crystal & case & theory & remark & result \\
\hline
adsorbate-free RuO2(110) & ordered monolayer of the phosphonic acid C4H11O3P (R-PO(OH)2 → RPO3H* + H*, R = butyl, H* on a surface anion), 5.1 molecules per nm², 2 per cell & BEEF-vdW on rev-vdW-DF2 geometries & this kind of calculation missed its lab check; r2SCAN+rVV10's magnetism here may be an artefact; such changes were mostly too negative; not every molecule is bonded to the surface; a proton has passed between the heads, so the equation gives their average form; without spin, though the layer may be magnetic & change in work function after coating (Δφ) -0.47 eV \\
amorphous In-Ga-Zn oxide (In:Ga:Zn = 4:1:1) & O atom (neighbours Ga at 1.87 Å (which has 4 O), Ga at 1.98 Å (4 O), Zn at 2.05 Å (3 O), In at 2.18 Å (5 O); 2.54 Å from the defect) at an O vacancy (charge 0; the missing O was bonded to 2 In, 1 Ga and 1 Zn; nearest metals Zn at 1.7 Å, Ga at 1.7 Å, In at 2.4 Å, In at 2.4 Å and Ga at 3.3 Å) & HSE06 on r2SCAN geometries & such values missed their lab check; a learned potential made the glass & ¹⁷O NMR quadrupolar coupling parameter C_Q 2.28 MHz; EFG asymmetry parameter η 0.56 \\